With ωB97X-D3(BJ), we obtain for the transition state of the gas-phase ligand exchange Ni(CH2CHCH2)Cp + BCl3 → NiCpCl + BCl2CH2CHCH2 (triplet path) an imag. freq. (abs. value) of 187 1/cm, a sum of Hirshfeld atomic charges Σq over the fragment from reactant 1 of -0.05 e and an α minus β electron population on the first reactant's atoms of 1.93.
With rev-vdW-DF2, we obtain for the band of the O-H stretch of hydrogen-bonded OH bonded to two Zn (the higher in wavenumber of 2 such; one mode per cell) at the reacting site after the step O-MoO2Cl* + H2O → O-MoO2(OH)* + HCl (earlier: MoO2Cl2 binds at O-H and loses Cl as HCl) on amorphous InGaZnO₄ with a surface OH density of 6.9 nm⁻² (1.2 nm² cell) (remark: not checked against measurements; one small patch, and a learned potential made the glass; the product may have lower forms) an infrared band strength per cell for out-of-plane polarisation of 24 km/mol.
With ωB97M-V/C-PCM//B3LYP-D4, we obtain for the aqueous oxidation of the Si-Si bond of SiH(OSiH3)2-SiH3 (a cluster model of silicon's native oxide) by H2O2 with F⁻ (3 further explicit waters, etchant at 1 mol/L, its parts already together, multistep oxidation) (remark: this method missed its lab check; the change with temperature is unreliable) a log10 of the Eyring rate constant per bond (s⁻¹) at 80 °C and 1 M preassociated etchant of 0.9.
With ωB97M-V/C-PCM//B3LYP-D4, we obtain for Zr-O bond scission by aqueous OH⁻ in Zr(OSiH₃)₂(OH)-OSiH₃ (a model cluster for Zr silicate) (3 further explicit waters, etchant at 1 mol/L, hydrolysis) (remark: this method missed its lab check; the vibrations don't confirm a saddle; includes the metal's uptake of water; the metal may hold too few waters; forms with a further bridge, which can be much lower, were left out) a Gibbs energy of activation Δ‡G from separated reactants (zirconium–oxygen bond cleavage, T = 25 °C) of -34.5 kJ mol⁻¹.
Calculations on Ru on Sb's site in orthorhombic Sb2Se3 in Pnma (on the 4c site with 5 Se neighbours at a mean 2.84 Å) with DFT-HSE06 (remark: this charge state isn't settled) yield a nearest-neighbour Ru–Se distance, charge state +2 of 2.28 Å, an off-centre displacement of the Ru atom at charge +2 of 0.48 Å, a nearest-neighbour Ru–Se distance, charge state +1 of 2.33 Å, an off-centre displacement of the Ru atom at charge +1 of 0.36 Å, a nearest-neighbour Ru–Se distance, charge state 0 of 2.39 Å and an off-centre displacement of the Ru atom at charge 0 of 0.27 Å.
With DFT-r2SCAN, we obtain for an O atom (of a hydroxyl; neighbours Ga at 1.90 Å (which has 5 O), In at 2.22 Å (6 O), In at 2.54 Å (4 O); H at 0.977 Å; 0.98 Å from the defect) at interstitial H (charge -1; as a hydroxyl; nearest metals Ga at 2.3 Å, In at 2.7 Å, In at 2.8 Å, In at 3.1 Å and Ga at 3.2 Å) in amorphous In-Ga-Zn oxide (In:Ga:Zn = 2:3:1) (remark: such values missed their lab check; a learned potential made the glass; it may ionize in a larger cell; metals trap two of the electrons, and in HSE06 such forms are almost never as stable as charge +1) a ¹⁷O quadrupole coupling constant (C_Q) of -6.18 MHz and a quadrupolar asymmetry of 0.56.
Calculations on an ordered monolayer of the carboxylic acid C12H22O2 (R-COOH → RCOO* + ½ H2, R = undec-10-enyl) on bare (100)-oriented TiN surface (4.48 molecules per nm², 2 per cell) with r2SCAN+rVV10 on rev-vdW-DF2 geometries (remark: this kind of calculation missed its lab check; such changes were mostly too negative) yield a work function shift relative to the uncoated surface of 0.56 eV.
With rev-vdW-DF2//r2SCAN+rVV10, we obtain for the ligand transfer F* + TiCl4 → Cl* + TiFCl3, which hands Cl to a top Zr atom (originally bonded to 5 F and 3 O; already with 1 Cl in place of as many F) on fluorinated monoclinic ZrO2(-111), with 18.0 F per nm² (1.33 nm² cell) (remark: r2SCAN+rVV10 missed its lab check on barriers; a more strongly bound state lies off this path; the ligand ends on another atom; the saddle may be that of another motion; the starting surface has a lower form; the surface is metastable, as it has a lower form) an overall activation energy with desorption included, taken as the largest climb from any state to a later one of 0.47 eV.